[HSE06-D3(BJ)//r2SCAN+rVV10] amorphous HfO2 with 6.7 OH/nm², reaction [C4H9O3P]H* + Hf(MeCp)2Me(OMe) → [C4H9O3P]Hf(MeCp)2(OMe)* + CH4 (Hf(MeCp)2Me(OMe) = methoxo(methyl)bis(methylcyclopentadienyl)hafnium) at a full inhibitor layer of butylphosphonic acid (bound by BuPO3H2 + OH* → PC4H10O3* + H2O; 3.3 per nm²), less one molecule per cell,, 1.19 nm² cell (remark: not checked against measurements; one patch of a glass that a learned potential made): reaction energy before product desorption, relative to the separated reactants = -2.34 eV, overall reaction energy, separated reactants to separated products = -2.13 eV
[RPBE//rev-vdW-DF2] loss of one N atom from adsorbed NHN to the Mo(321) surface, leaving NH* and N* (remark: not checked against measurements): reaction energy at infinite separation of the adsorbed species = -2.28 eV
[r2SCAN+rVV10] W (110), bare, reaction Zr(NMe2)4 → C8H23N4Zr* + H* (by C-H scission; Zr(NMe2)4 = tetrakis(dimethylamido)zirconium) at a full inhibitor layer of acetic acid (bound by AcOH → C2H3O2* + ½ H2; 7.4 per nm²), less one molecule per cell,, 1.48 nm² cell (remark: not checked against measurements; a product has no bond to the surface, and might desorb): reaction energy before product desorption, relative to the separated reactants = 0.47 eV
[rev-vdW-DF2//r2SCAN+rVV10] Cu(100) whose terrace holds 3.9 Br atoms per nm², etch step *CuBr + *Br → CuBr2(g) (the Cu is an adatom, and takes Br from the terrace), 1.01 nm² cell (remark: not checked against measurements): energy change of the surface reaction up to the adsorbed products, without desorption = -0.13 eV
[RPBE//rev-vdW-DF2] CH2CHC* → CHCHC* + H* on the Ni/Si-terminated NiSi(010) surface (lattice parameters b < a < c) (remark: not checked against measurements): reaction energy at infinite separation of the adsorbed species = 0.26 eV
[optB88-vdW//rev-vdW-DF2] the reaction COOH* → CO* + OH* on Si-terminated CoSi2(111) (remark: not checked against measurements): reaction energy at infinite separation of the adsorbed species = -0.84 eV
[optB88-vdW//rev-vdW-DF2] dissociation of Mo(OH)Cl4* into MoCl4* and OH* on Mo/N-terminated β-Mo2N(001) (remark: this method puts whole depositions too far uphill): reaction energy at infinite separation of the adsorbed species = -0.42 eV
[ωB97M-V//r2SCAN+rVV10] amorphous Si2N2O with 1.7 NH2, 3.4 OH and 3.4 NH per nm², reaction Ru(tmm)(CO)3 → Ru(tmm)(CO)2* + CO (Ru(tmm)(CO)3 = tricarbonyl(trimethylenemethane)ruthenium) at a full inhibitor layer of (dimethylamino)trimethylsilane (bound by SiMe3(NMe2) + H* → SiC3H9* + C2H7N; 2.5 per nm²), 1.18 nm² cell (remark: not checked against measurements; a spectator ligand has slipped on or left its metal; its edge-sharing tetrahedra may be unusually reactive; one patch of a glass that a learned potential made; the slab has a lower form): reaction energy before product desorption, relative to the separated reactants = 1.79 eV, overall reaction energy, separated reactants to separated products = 1.93 eV
[r2SCAN+rVV10] dimer-reconstructed Si(100)-(2×1) surface with each dimer atom capped by one H, etch step (*Ge)(*Si)(*SiH)SiH + F2(g) → (*Si)(*SiH)SiHF + *GeF (F2 breaking the Si-Ge back bond; Ge in place of one of the site's Si neighbours), 1.18 nm² cell (remark: not checked against measurements): energy of reaction, separated reactants to product = -6.23 eV
[optB88-vdW//rev-vdW-DF2] CCHCCHCO* fragmentation step giving CHCCHC* + CO* on an Ru(0001) slab (remark: not checked against measurements): reaction energy at infinite separation of the adsorbed species = -0.43 eV
[optB88-vdW//r2SCAN+rVV10] clean (100)-oriented TiN surface, reaction Mo(C6H6)2 → C12H11Mo* + H* (by C-H scission, on the surface's metal atoms) at a full inhibitor layer of butanethiol (bound by BuSH → C4H9S* + ½ H2; 5.6 per nm²), less one molecule per cell,, 1.78 nm² cell (remark: not checked against measurements; a spectator ligand has slipped on or left its metal; a structure isn't fully relaxed; other bonds change too; the inhibitors move aside, over an unknown barrier; the reference layer relaxed to a lower form): reaction energy before product desorption, relative to the separated reactants = 2.84 eV
[RPBE//r2SCAN+rVV10] β-phase Si3N4 (0001) surface functionalized with NH2 at 6.0 groups/nm² and NH at 6.0 groups/nm², etch step (*N)2(*NH)GeF + HCl(g) → (*N)2GeClF···*NH2 (HCl adding across the Ge-N back bond (to *NH); Ge in place of the reacting Si atom), 1.50 nm² cell (remark: not checked against measurements): relative energy of the product (separated reactants = 0) = 0.53 eV
[rev-vdW-DF2] H2O* + I* -> HI* + OH* on Al/Ni-terminated NiAl (110) (remark: not checked against measurements): reaction energy at infinite separation of the adsorbed species = 1.07 eV
[r2SCAN+rVV10//rev-vdW-DF2] the reaction C2H5* → CH3CH* + H* on Rh(211) (remark: not checked against measurements; the slab's lower magnetic state isn't used): reaction energy at infinite separation of the adsorbed species = -0.23 eV
[rev-vdW-DF2] dissociation of surface-bound cyclo[CH(SiH)CHCHCHCH] into cyclo[CH(Si)CHCHCHCH]* and H* on NiSi2(111) terminated by Si (remark: not checked against measurements): reaction energy at infinite separation of the adsorbed species = 0.13 eV
[rev-vdW-DF2//r2SCAN+rVV10] Ir(111) whose terrace holds 3.9 Br atoms per nm², etch step *IrBr + *Br → IrBr2(g) (the Ir is an adatom, and takes Br from the terrace), 1.02 nm² cell (remark: not checked against measurements; its electronic state is in doubt): energy change of the surface reaction up to the adsorbed products, without desorption = -0.11 eV